{"compound": "reduced-density amorphous InGaZnO4 (ρ = 5.53 g cm⁻³)", "system": "O atom (neighbours Ga at 1.82 Å (which has 3 O), Ga at 1.88 Å (3 O), Zn at 2.01 Å (4 O); 2.4 Å from the defect) at an O vacancy holding one H (charge 0; as H on metal; the missing O was bonded to 1 In and 2 Ga; nearest metals Ga at 1.6 Å, In at 2.1 Å, Ga at 2.4 Å, In at 3.5 Å and Zn at 3.5 Å)", "method": "LAK on r2SCAN geometries", "remark": "not checked against measurements; a learned potential made the glass; this form is never the stable one in HSE06", "¹⁷O a_iso [MHz]": -45.3, "principal ¹⁷O hyperfine coupling constant of smallest magnitude [MHz]": -34.4, "intermediate-magnitude principal value of the ¹⁷O hyperfine tensor [MHz]": -34.6, "¹⁷O hyperfine tensor eigenvalue of greatest magnitude [MHz]": -67.0}